Crystal; Symmetry; Method; Remark; Energy of mixing from HfZr2TiO8 and HfZr2TiS8 in the C222 structure [meV/atom]
monoclinic TiZr2HfS4O4; #5; DFT-HSE06; doubtful: the cell and its end members may not have kept one structure; 205.8